First-principles data

We ran DD-PBE0 on HSE06 geometries on a carbon substitutional on oxygen neighboring copper at an interstitial site in monoclinic hafnium oxide (charge 0, spin 1/2, on the O site with 4 Hf at a mean 2.20 Å, about C1 symmetry, nucleus: Hf with 6 O at 2.04 to 2.31 Å and 1 C at 2.21 Å, 2.21 Å from the atom with the most spin) (remark: hardly checked against measurements for such a metal; the isotropic part lacks core polarization) and found that its isotropic component of the ¹⁷⁷Hf hyperfine tensor is -8.65 MHz and its ¹⁷⁷Hf anisotropic hyperfine parameter b (A∥ = a + 2b) is 1.36 MHz.